First-principles data

crystal	symmetry	system	expt.	theory	remark	surface energy [J/m2]
(001) fcc palladium surface	-	15.5-Å-thick slab	Pd (fcc, Fm-3m): mean surface energy 2.1 J/m²	MEAM (force field)	-	1.73
(001) cubic CsO4Cl surface	-	4.0-Å-thick slab	-	DFT-PBEsol	-	0.10
ZnSiN2	P3m1	(11-20) surface, 9.2 Å film	-	PET-MAD-S 1.6 (machine-learned potential)	-	1.16
Bi4PO4Cl	C2/m	(010) surface, 5.8 Å film	-	SevenNet-l3i5 (machine-learned potential)	-	0.45
(110) chalcopyrite-type LiPN2 surface	-	9.7-Å-thick slab	-	DFT (LDA)	doubtful: it includes the strain energy of another functional's geometry	2.27
(100) YNi2Ge2 surface	I4/mmm	8.1-Å-thick slab	-	DFT-PBE	-	1.45
NaHFCl	R3m	(11-20) surface, 4.1 Å film	-	DFT-r2SCAN	-	0.13
MoPt2	Immm	(010) surface, 9.8 Å film	-	PET-MAD-S 1.6 (machine-learned potential)	-	2.97